DFT results

a-In–Ga–Zn–O with cation ratio In:Ga:Zn = 1:2:1, O atom (bonded to 1 In, 1 Ga and 1 Zn; 3.54 Å from the defect) at an O vacancy (charge +2; the missing O was bonded to 2 Ga and 1 Zn; nearest metals Zn at 2.1 Å, Ga at 2.3 Å, Ga at 2.9 Å, Ga at 3.0 Å and Zn at 3.7 Å) | r2SCAN (remark: such values missed their lab check; a learned potential made the glass) | nuclear quadrupole coupling constant C_Q of ¹⁷O 5.35 MHz | EFG asymmetry parameter η 0.55
amorphous Ga-Zn oxide (Ga:Zn = 5:1), O atom (bonded to 2 Ga and 1 Zn; 2.94 Å from the defect) at an O vacancy (charge +2; the missing O was bonded to 2 Ga and 1 Zn; nearest metals Ga at 2.1 Å, Ga at 2.5 Å, Zn at 2.6 Å, Ga at 2.9 Å and Ga at 3.3 Å) | r2SCAN (remark: such values missed their lab check; a learned potential made the glass; includes a lasting rearrangement of the glass) | nuclear quadrupole coupling constant C_Q of ¹⁷O 6.13 MHz | EFG asymmetry parameter η 0.23
a-In–Ga–Zn–O with cation ratio In:Ga:Zn = 2:3:1, O atom (bonded to 3 Ga; 3.43 Å from the defect) at an O vacancy holding two H (charge +2; as one H on metal and a hydroxyl; the missing O was bonded to 2 In and 2 Ga; nearest metals Ga at 1.9 Å, Ga at 2.4 Å, In at 2.5 Å, In at 3.0 Å and In at 3.4 Å) | HSE06 on r²SCAN geometries (remark: such values missed their lab check; a learned potential made the glass) | nuclear quadrupole coupling constant C_Q of ¹⁷O 4.56 MHz
a-In-Ga-O (cation ratio In:Ga = 3:1), O atom (bonded to 3 In and 1 Ga; 3.41 Å from the defect) at an O vacancy holding one H (charge +1; as H on metal; the missing O was bonded to 3 In and 1 Ga; nearest metals Ga at 2.0 Å, In at 2.1 Å, In at 2.2 Å, In at 2.4 Å and In at 3.6 Å) | LAK on r²SCAN geometries (remark: such values missed their lab check; a learned potential made the glass) | nuclear quadrupole coupling constant C_Q of ¹⁷O 2.59 MHz
a-Ga-Zn-O (cation ratio Ga:Zn = 1:5), O atom (bonded to 4 Zn; 3.09 Å from the defect) at an O vacancy holding one H (charge +1; as H on metal; the missing O was bonded to 1 Ga and 2 Zn; nearest metals Ga at 1.8 Å, Zn at 1.9 Å, Zn at 2.4 Å, Zn at 3.3 Å and Zn at 3.6 Å) | LAK on r²SCAN geometries (remark: such values missed their lab check; a learned potential made the glass) | nuclear quadrupole coupling constant C_Q of ¹⁷O -1.25 MHz
a-In–Ga–Zn–O with cation ratio In:Ga:Zn = 2:1:3, O atom (bonded to 2 In and 1 Ga; 3.95 Å from the defect) at interstitial H (charge +1; as a hydroxyl; nearest metals Zn at 2.4 Å, Zn at 2.5 Å, In at 2.5 Å, Ga at 2.7 Å and In at 2.7 Å) | r2SCAN (remark: such values missed their lab check; a learned potential made the glass; includes a lasting rearrangement of the glass) | nuclear quadrupole coupling constant C_Q of ¹⁷O 4.20 MHz | EFG asymmetry parameter η 0.35
amorphous In-Ga oxide (In:Ga = 1:5), O atom (bonded to 3 Ga at 1.81 to 1.98 Å), defect-free, quenched sample 7 | r²SCAN with semicore states (remark: such values missed their lab check; a learned potential made the glass) | nuclear quadrupole coupling constant C_Q of ¹⁷O 5.94 MHz
amorphous In2O3, O atom (bonded to 4 In; 2.56 Å from the defect) at an O vacancy (charge +2; the missing O was bonded to 3 In; nearest metals In at 2.2 Å, In at 2.4 Å, In at 2.6 Å, In at 3.0 Å and In at 3.4 Å) | LAK on r²SCAN geometries (remark: such values missed their lab check; a learned potential made the glass) | nuclear quadrupole coupling constant C_Q of ¹⁷O 1.59 MHz